Calculations on the gas-phase dissociative ionization e⁻ + SiMe3(NiPr2) → SiMe2(NiPr2)⁺ + CH3 + 2 e⁻ with B2GP-PLYP-D3(BJ)//ωB97X-D3(BJ) (remark: not checked against measurements) yield a thermochemical threshold energy at 0 K of 8.89 eV.
Calculations on an interstitial O₂ molecule in amorphous In-Ga-Zn oxide (In:Ga:Zn = 3:1:1) (charge -1, as a superoxide ion, with O bonded to Ga at 1.99 Å, In at 2.60 Å, and O bonded to In at 2.24 Å, In at 2.42 Å) with DFT (r2SCAN) (remark: a learned potential made the glass) yield a O-O bond length of 1.337 Å, a highest harmonic wavenumber of the defect's atoms, with the host held of 1063 cm-1 and a mean Bader charge of that O of -0.45 e.